Calculated properties

Task: estimate the GGA-PBEsol result for L11 NiCu (-2.4% strain along [1-100], no Poisson relaxation).
Answer: density of states within about 0.2 eV of the Fermi level 0.817 states/eV per atom, mean Fermi velocity 3.614 10⁵ m/s, energy relative to the unstrained cell 7.465 meV/atom and uniaxial stress, positive in tension -9.606 GPa

Task: estimate the PBE+U result for Li2CoC2O6 (Fdd2).
Answer: largest spin moment on one atom 2.720 μB

Q: What does PET-MAD-S 1.6 (machine-learned potential) give for CdZnSeTe (R3m) (under biaxial strain of +0.8% in the (0001) plane) (remark: without LO-TO splitting)?
A: The highest zone-center phonon is 201 cm-1.

Task: estimate the PET-OMat-S (machine-learned potential) result for NiCo2As2Cl2 (Cm) (+1.5% shear, axes [010] and [001]).
Answer: energy relative to the unstrained cell 0.289 meV/atom and shear stress 0.357 GPa

Q: What does PBE+U give for Gd2Tl15Ge2 (R-3m)?
A: The magnetic moment is 0.00 μB/atom.

Task: estimate the GGA-PBE result for Cs2ScTlCl6 (Fm-3m) (remark: doubtful).
Answer: electron effective mass 1.82 m_e

Task: estimate the r²SCAN result for WP2 (C2/m).
Answer: shortest distance from W to its first shell of neighbours 2.466 Å and longest distance from W to its first shell of neighbours 3.191 Å

Q: What does GGA-PBE give for TaCo4Al (P-3m1) (antiferromagnetic order between adjacent (11-20) planes) (remark: doubtful)?
A: The density of states within about 0.4 eV of the Fermi level is 1.325 states/eV per atom, the spin polarisation near the Fermi level is -2.38 % and the largest spin moment on one atom is 0.227 μB.

Q: What does GGA-PBEsol give for Sc3Al2N5 (R-3m) (+3% shear strain between [1-100] and [0001])?
A: The electron effective mass is 0.32 m_e.

Task: estimate the MACE-MPA-0 (machine-learned potential) result for CoNiAl2 (P2/m) (+1.5% biaxial strain in the (010) plane).
Answer: volume 12.5 Å³/atom

Task: estimate the GGA-PBEsol result for Sc2ZnSiO6 (P21/c).
Answer: formation energy -2.94 eV/atom

Q: What does GGA-PBE give for Ca2PI (R-3m) (+2.4% strain applied along the [11-20] axis) (remark: doubtful)?
A: The electron effective mass is 0.49 m_e.

Task: estimate the PBE+D3(BJ) result for a sheet of Ga2TeSe.
Answer: mean in-plane Young's modulus of the sheet 62.06 N/m

Task: estimate the WC result for W3GeSi5 (Fmm2) (-3% strain applied along the [001] axis).
Answer: volume 13.5 Å³/atom

Task: estimate the GGA-PBEsol result for Mn3FeGe4 (R3).
Answer: magnetic moment 0.90 μB/atom

Task: estimate the GGA-PBEsol result for Ta2NS (Amm2).
Answer: volume 13.8 Å³/atom